When NbCoAs in Pnma is calculated with r²SCAN, the rigidity modulus is 96.9 GPa, the modulus of elasticity is 253 GPa, the Poisson's coefficient ν is 0.30, the density ρ is 9.01 g/cm^3, the bulk modulus of elasticity is 213 GPa and the universal anisotropic index is 0.21.
We ran r²SCAN on RbZnSO₄Cl in #14 and found that its K/μ is 1.73, its P-wave velocity V_P is 3.31 km s⁻¹, its shear-wave speed c_s is 1.89 km s⁻¹, its mean sound velocity v_m is 2.10 km s⁻¹, its characteristic Debye temperature Θ is 238 K and its theoretical minimum κ_L is 0.57 W/m-K.
We ran r²SCAN on Co₂Ti₂Sc in #127 and found that its avg. Im ε_inter for λ from 800 to 2500 nm is 39.
When ZrInFeS₃ in #63 is calculated with r²SCAN, the Fermi-level DOS projected onto Fe 3d orbitals (per eV per Fe atom) is 0.69, the Fermi-level DOS projected onto In 5s orbitals (per eV per In atom) is 0.009, the Fermi-level DOS projected onto In 5p orbitals (per eV per In atom) is 0.058, the Fermi-level DOS projected onto Zr 4d orbitals (per eV per Zr atom) is 0.36 and the Fermi-level DOS projected onto S 3p orbitals (per eV per S atom) is 0.048.
We ran r²SCAN on Al₅Ag₅Y₂ in #47 and found that its bulk modulus K is 99 GPa.
We ran r²SCAN on Zr2Au3Al2 in C2/m and found that its theoretical E_g (with SOC) is 0.00 eV.
When PrSm3S6 in P21/m is calculated with r²SCAN+rVV10, the cell volume per atom is 24.8 Å³ per atom.
When C₂₀H₁₂Br₂N₂ in #2 is calculated with r²SCAN+rVV10, the C–H nearest-neighbor distance is 1.08 angstrom, the C–N nearest-neighbor distance is 1.32 angstrom, the d_NN(C–C) is 1.37 angstrom and the C–Br nearest-neighbor distance is 1.90 angstrom.
We ran r²SCAN on Sn₃Sr₂O₈ in #186 and found that its tin electric field gradient (V_zz) is 14.6 ×10²¹ V/m² and its Sn-site field-gradient asymmetry parameter is 0.17.
When CrY₂S₄ in #29 is calculated with r²SCAN, the maximum integrated spin magnetization within an atomic sphere is 3.42 μ_B, the average spin splitting in the highest 1 eV of occupied states is 0.003 eV, the mean spin splitting ⟨ΔE_s⟩ of the empty bands (lowest 1 eV) is 0.006 eV and the energy of the most stable non-altermagnetic spin configuration with respect to the most stable altermagnetic one is 0.8 meV per magnetic atom.
When Cs2TlAsBr6 in Fm-3m is calculated with r²SCAN+rVV10, the m*_DOS (electrons) is 1.0 m₀, the CB effective density of states at 300 K is 2.5e+19 per cm³, the CB1–CB2 separation is 0.00 eV, the effective mass of a hole (m*_h) is 0.11 m₀, the effective hole mass for density of states calculations is 0.098 m₀ and the valence-band effective DOS at 300 K is 7.7e+17 per cm³.
When SnZn₂Ca₃ in #65 is calculated with r²SCAN, the ε_2 at 3 eV excluding the intraband (Drude) term is 8.0 and the ε_2 at 5 eV excluding the intraband (Drude) term is 4.2.
When C₁₂H₁₆Br₂N₄NiO₄ in #14 is calculated with r²SCAN+rVV10, the H–Br nearest-neighbor distance is 2.30 angstrom.
When 87R-carborundum is calculated with r²SCAN+SOC, the SOC-induced valence-band spin splitting is 0.00 meV and the energy separation of the spin-split conduction bands is 0.00 meV.
We ran r²SCAN+rVV10 on C₆H₆CdCl₂N₄ in #14 and found that its dE_g/dP is -32.9 meV/GPa, its theoretical dE_g/d ln V is 0.61 eV, its theoretical logarithmic volume derivative of the minimum direct bandgap is 0.62 eV and its bulk modulus of elasticity is 18.4 GPa.
We ran r²SCAN on Mg2Pd5SnSi2 in P4/mbm and found that its ratio of absorption cross-section to particle volume for a small sphere suspended in water at wavelengths of 400 to 700 nm is 23 μm²/μm³ and its ratio of absorption cross-section to particle volume for a small sphere suspended in water at wavelengths of 700 to 1350 nm is 4.8 μm²/μm³.
We ran r²SCAN on ZrRhPt6 in P4/mmm and found that its average Bader volume of Zr is 11.2 Å^3, its average Bader volume of Rh is 13.9 Å^3 and its average Bader volume of Pt is 16.7 Å^3.
When Mg₂TlCs₂F₇ in #139 is calculated with r²SCAN, the effective mass of conduction electrons within the a–b plane is 0.50 m₀ and the electron effective mass along c is 10 m₀.
We ran r²SCAN on AuPt₂ in #164 and found that its color coordinate L* is 87, its CIELAB red-green coordinate a* is 1, its CIE b* is 4 and its C* value in CIELAB color space is 4.
When the 121Sb Mössbauer effect in ZrSc₃C₂Sb₂ in #156 is calculated with r²SCAN, the average isomer shift relative to InSb is -0.41 mm/s.
When SnRhPt₂ in #123 is calculated with r²SCAN, the unscreened plasma energy of the conduction electrons is 3.34 eV, the smallest principal value of unscreened ħω_p is 3.20 eV, the plasmonic figure of merit −ε′/ε″ at 633 nm is 0.09, the solar absorptivity of the opaque material is 39 %, the daylight transmittance of a 10 nm film is 14 % and the avg. Im ε_inter for λ from 800 to 2500 nm is 31.
When S₄I₂O₁₅ in #1 is calculated with r²SCAN+rVV10, the per-atom electron population of the occupied S(3p) states is 1.3, the occupied S 3p band center relative to the valence band maximum is -6.38 eV, the per-atom electron population of the occupied I(5p) states is 3.3, the occupied I 5p band center relative to the valence band maximum is -3.09 eV, the per-atom electron population of the occupied O(2p) states is 4.7 and the occupied O 2p band center relative to the valence band maximum is -3.26 eV.
When TiZrAmEuO₆ in #216 is calculated with r²SCAN+U, the net magnetization is 1.40 μ_B/atom.
When ordered Sr₀.₅Ca₀.₅Ag₅ in #47 is calculated with r²SCAN, the average Bader charge of Sr is 1.43 e, the average Bader charge of Ca is 1.47 e and the average Bader charge of Ag is -0.29 e.